Simulation summary

Within r2SCAN+rVV10, the etch step *Al + *NH + HCl(g) + H2O(g) → *Al-Cl + *NH-H + H2O(g) (HCl splitting its H-Cl bond over Al and NH, with H2O as the proton's relay) on (NH2 + H)/AlN(10-10) (1 NH2 per top Al site, 1 H per top N site) (0.93 nm² cell) is found to have a calculated gap of the thin slab with its surface states (before the step) of 4.14 eV and a calculated gap of the thin slab with its surface states (after the step, with any gaseous product gone) of 3.90 eV.
Ni on Ti's site in anatase TiO2 [I41/amd] (charge +2, spin 1, about C2 symmetry, nucleus: Ti with 6 O at 1.87 to 2.37 Å, 2.37 Å from the atom with the most spin, mean of 2 alike) was studied in hybrid DFT (HSE06) (remark: hardly checked against measurements for such a metal; a lower, rearranged state exists), where its principal ⁴⁷Ti hyperfine value (smallest in size) equals 0.61 MHz, its principal ⁴⁷Ti hyperfine value (middle in size) equals 0.74 MHz, its principal ⁴⁷Ti hyperfine value (largest in size) equals 0.77 MHz and its core-polarization part of the isotropic ⁴⁷Ti hyperfine coupling equals -0.17 MHz.
Within HISS, O interstitial near the amorphous Al2O3/amorphous InGaZnO4 interface (5.0 Å into the amorphous Al2O3 from interface 2, bonded to 1 O at charge +2, bonded to 3 Al at charge -2) (remark: one site in one model; not converged with the cell's size; its depth differs with its charge; the same calculation in HSE06 missed its lab check) is found to have a transition level above valence band of amorphous InGaZnO4 (+2/0) of 1.33 eV.
Within HSE06-D3(BJ)//r2SCAN+rVV10, the reaction C2H5* + H* → C2H6(g) (recombinative desorption) at two bonded surface atoms (In-C2H5 and Sb-H) on otherwise clean InSb(110) surface (1.80 nm² cell) (remark: r2SCAN+rVV10 missed its lab check on barriers) is found to have an activation barrier of 1.33 eV and a reverse barrier (from the adsorbed products) of 2.28 eV.